Task: estimate the r2SCAN+rVV10 result for a top Ga atom (originally bonded to 3 O) carrying 3 acac (the surface has 3 H on its O atoms) on bare (010) surface of β-Ga2O3 (cell area 1.37 nm²) (remark: crowded by its periodic images; the surface is metastable, as it has a lower form).
Answer: Bader charge of the Ga atom 2.07 e, summed ligand Bader charge -2.08 e, displacement of the Ga atom toward the vacuum 1.71 Å, length of the shortest bond between Ga and a surface atom 1.91 Å and number of surface atoms still bonded to the Ga atom 2

Q: What does r2SCAN+rVV10 give for the added Ga atom (originally bonded to 6 F) carrying 2 Cl (the surface has 2 F fewer) on GaF3(01-12) with one added GaF3 unit (cell area 2.01 nm²)?
A: The Bader charge of the Ga atom is 1.94 e, the summed ligand Bader charge is -1.04 e, the displacement of the Ga atom toward the vacuum is 0.21 Å, the length of the shortest bond between Ga and a surface atom is 1.90 Å and the number of surface atoms still bonded to the Ga atom is 3.